The band of the O-C stretch of CH3 bonded to O (one mode per cell) at the reacting site after the step O-H* + SiMe3(OMe) → O-SiMe2(OMe)* + CH4 on alpha-cristobalite SiO2 (101) surface carrying 4.9 × 10¹⁴ single silanols/cm² (slab model with a cell area of 1.6 nm²) was studied in r2SCAN+rVV10 (remark: the product may have lower forms), where its mean length of the bonds involved in the stretch equals 1.436 angstrom and its Cartesian harmonic force constant k coupling the two atoms along their bond equals 19.5 eV/Å².